Computed values

the reaction SiHOC(CH3)(CHC(CH3)(O))* → SiOC(CH3)(CHC(CH3)(O))* + H* on Ru(10-11); rev-vdW-DF2 (remark: this method missed its lab check; the saddle is mainly another motion than the bond's breaking); forward barrier E_a,fwd, referenced to the adsorbed reactant: 0.08 eV
H abstraction from adsorbed BHOC(CH3)(CHC(CH3)(O)), giving BOC(CH3)(CHC(CH3)(O))* + H*, on Rh(100); r2SCAN+rVV10//rev-vdW-DF2 (remark: the same calculation in rev-vdW-DF2 missed its lab check; a bond is so stretched that an adsorbate may be little more than its pieces); forward barrier E_a,fwd, referenced to the adsorbed reactant: 0.00 eV
reaction Al(CH3)I2* → AlI2* + CH3* on Al/Cu-terminated η2-CuAl(001) (axes b < c < a); RPBE//rev-vdW-DF2; forward barrier E_a,fwd, referenced to the adsorbed reactant: 0.57 eV; energy of the activated complex relative to the reactant in the gas phase: -0.72 eV
the reaction MoO2Br2* → MoOBr2* + O* on Si-terminated Mo3Si(110) precovered with 5.9 I per nm², 1.35 nm² cell; RPBE//rev-vdW-DF2 (remark: the layer rearranges into a higher form than its reference, and a lower one may exist; the reactant is unbound in this method, so this means little); forward barrier E_a,fwd, referenced to the adsorbed reactant: 0.41 eV